AgGaOS [P21/c], (001) surface, 11.6 Å film by DFT (r2SCAN) -> EA 4.38 eV
rhombohedral LaNiCu₂ [R3m], neutral antisite Cu on the Ni sublattice (Cu_Ni), 32-atom simulation cell, with respect to the elemental phases by DFT-PBEsol -> defect formation enthalpy ΔHf 0.23 eV
orthorhombic In₅PAs₂Sb₂(100) [Imm2], 6.6 Å thick by HISS+SOC -> EA 4.36 eV
orthorhombic CoNi(001) [Pnma], 9.9 Å thick by EAM (force field) -> surface energy 2.16 J/m2
Mn3Co7 [P4/mmm] by DFT-PBEsol (remark: not the ground state; doubtful) -> V/N 10.2 Å3/atom
MgBeSe2 [Cm], (010) surface, 7.7 Å film by DFT-PBEsol -> surface energy 0.45 J/m2
tetragonal GdNi₄As₂(100) [P4₂/mnm], 10.8 Å thick by hybrid DFT (HSE06) (remark: doubtful) -> work function Φ 4.75 eV
ZnVAlO4 [Imma], neutral Al-on-Zn antisite, 28-atom cell by DFT-PBEsol -> electronic density of states near the Fermi level (within about 0.4 eV) 0.273 states/eV per atom, near-EF spin polarization 96.01 %, total spin moment ms of the cell 9 μB, largest atomic spin magnetic moment 1.756 μB
monoclinic MgAl₄O₇ [C2/c], neutral missing Mg atom (v_Mg), periodic cell with 48 atoms by TM (remark: doubtful) -> computed largest Eg near the Fermi energy 3.755 eV, computed occupied-unoccupied gap 0.367 eV
Ni3Ge [P63/mmc], neutral Ni vacancy, 24-atom cell by HSEsol -> electronic density of states near the Fermi level (within about 0.4 eV) 0.415 states/eV per atom
cubic IrPTe [P2₁3] by DFT (r2SCAN) -> hole eff. mass (directional harmonic avg.) 0.349 m_0
In4Ga3Te6Se [P-1], neutral Te vacancy (next to 2 Ga and 4 In), 28-atom cell by DFT (LDA) -> electronic density of states near the Fermi level (within about 0.4 eV) 0.375 states/eV per atom